With DFT (PBEsol), we obtain for trigonal Ba2SiVS6 (space group #164) an enthalpy of formation of -1.33 eV/atom. With DFT (PBE), we obtain for rhombohedral Sc4Y3N7 (space group #166) (R-3m order with 14% unlike pairs) an enthalpy of formation of -1.78 eV/atom. With PET-OMat-S (machine-learned potential), we obtain for tetragonal MnP4 (space group #139) (started as I4/mmm) (remark: not the ground state) an enthalpy of formation of 0.16 eV/atom. Calculations on CdZn4S5 (space group R3m) with r2SCAN meta-GGA (remark: doubtful: it includes the strain energy of another functional's geometry) yield an enthalpy of formation of -0.94 eV/atom. Calculations on cubic AlFe3H (space group #221) with DFT (PBEsol) yield an enthalpy of formation of -0.21 eV/atom. With DFT-LDA, we obtain for Al2NAs (space group Pmn21) an enthalpy of formation of -0.85 eV/atom. With DFT (PBEsol), we obtain for orthorhombic AlGa3Nb4 (space group #47) an enthalpy of formation of -0.28 eV/atom. With PET-OMAD-S (machine-learned potential), we obtain for monoclinic Mo4Nb3 (space group #12) an enthalpy of formation of -0.11 eV/atom. With revTPSS, we obtain for Ti2Co2GeSi (space group Pmn21) (remark: doubtful: it includes the strain energy of another functional's geometry) an enthalpy of formation of -0.78 eV/atom. Calculations on rhombohedral MoSiC2 (space group #160) with PET-OMat-S (machine-learned potential) yield an enthalpy of formation of 0.25 eV/atom. With r2SCAN meta-GGA, we obtain for Sc2AuSn (space group F-43m) an enthalpy of formation of -0.19 eV/atom. Calculations on orthorhombic SnH4 (space group #63) with DFT-LDA yield an enthalpy of formation of 0.07 eV/atom. Calculations on orthorhombic AlInPAs (space group #25) with r2SCAN meta-GGA yield an enthalpy of formation of -0.52 eV/atom. With PET-OMat-S (machine-learned potential), we obtain for monoclinic TaW7 (space group #12) an enthalpy of formation of -0.05 eV/atom. In the lab, TiO2 (tetragonal) shows a formation enthalpy of -945.4 kJ/mol (298 K). With DFT (PBEsol), we obtain for TiO2 (space group P3221) (remark: doubtful: it includes the strain energy of another functional's geometry) an enthalpy of formation of -2.97 eV/atom. With SevenNet-l3i5 (machine-learned potential), we obtain for rhombohedral VTa2N3 (space group #155) an enthalpy of formation of -1.07 eV/atom.